Computed values

GeAs (R-3m) | r²SCAN+rVV10 | ratio of absorption cross-section to particle volume for a small sphere suspended in water at wavelengths of 400 to 700 nm 4.0 μm²/μm³ | ratio of absorption cross-section to particle volume for a small sphere suspended in water at wavelengths of 700 to 1350 nm 0.32 μm²/μm³
C12H8CaN2O6 (P21/c, monoclinic) | r²SCAN+rVV10 | magnitude of CQ(N) 1.97 MHz | highest N NQR frequency 1.49 MHz
Cl6KNaTa (P-31c, trigonal) | r²SCAN+rVV10 | cell volume per atom 28.4 Å3/atom
Cl2HgNa2O (Cmcm, orthorhombic) | r²SCAN+rVV10 | formation energy per atom -1.49 eV atom⁻¹
Pu2Rb3S6U (C2/m, monoclinic) | HSE06 | calculated min. direct gap 0.77 eV
BaPd3AsP (Cmcm) | r2SCAN | nearest-neighbour Pd–P distance 2.24 Å | nearest-neighbour Pd–As distance 2.38 Å | nearest-neighbour Ba–Pd distance 3.17 Å
TiSn2 (Fddd) | r2SCAN | wavelength of the reflectance dip 410 nm | reflectivity at the dip 48 %
CaAg7F12 (Immm) | r2SCAN | Ca-site Vzz 4.52 ×10²¹ V/m² | ηQ(Ca) 0.40 | magnitude of CQ(Ca) 4.46 MHz | highest Ca NQR frequency 0.940 MHz
IrLa2Pt3Si4 (P-4m2, tetragonal) | r2SCAN | electronic DOS at the Fermi energy 0.55 per eV per atom
Dy2Na3Te6Y (C2/m, monoclinic) | r²SCAN+rVV10 | formation energy per atom -1.57 eV atom⁻¹
As3LaS6 (P21/m, monoclinic) | HSE06 | calculated min. direct gap 1.42 eV | calculated band gap with SOC 1.39 eV
B4Co5Mg2 (Fmmm, orthorhombic) | r2SCAN | imaginary dielectric function ε2 (interband only) at 0.5 eV 35 | imaginary dielectric function ε2 (interband only) at 0.75 eV 31 | imaginary dielectric function ε2 (interband only) at 1 eV 38 | imaginary dielectric function ε2 (interband only) at 1.25 eV 30 | imaginary dielectric function ε2 (interband only) at 1.5 eV 23 | imaginary dielectric function ε2 (interband only) at 2 eV 17
NiRhSe6 (P-1, triclinic) | r2SCAN | nickel 3d occupation number per atom 8.8 | normalized first moment of the occupied Ni 3d projected density of states about the VBM -1.44 eV | rhodium 4d occupation number per atom 8.0 | normalized first moment of the occupied Rh 4d projected density of states about the VBM -2.88 eV | selenium 4p occupation number per atom 4.2 | normalized first moment of the occupied Se 4p projected density of states about the VBM -3.43 eV
TiNbRh2 (P4/mmm) | r2SCAN | reflectivity at 450 nm 52 % | reflectivity at 550 nm 56 % | reflectivity at 633 nm 60 % | reflectivity at 650 nm 61 %
HgLi2O2 (I4/mmm, tetragonal) | r2SCAN | Li-site Vzz 0.145 ×10²¹ V/m² | ηQ(Li) 0.00 | magnitude of CQ(Li) 0.140 MHz | highest Li NQR frequency 0.070 MHz | O-site Vzz 14.7 ×10²¹ V/m² | ηQ(O) 0.00
Fe3MnTi2 (R-3m, rhombohedral) | r2SCAN | magnitude of CQ(Mn) 46.4 MHz | highest Mn NQR frequency 13.9 MHz | Fe-site Vzz -6.67 ×10²¹ V/m² | ηQ(Fe) 0.09